When ScNbSe₄ [#13] is calculated with r2SCAN, the ⟨d⟩ from the Se site to its 3 NNs is 2.633 Å.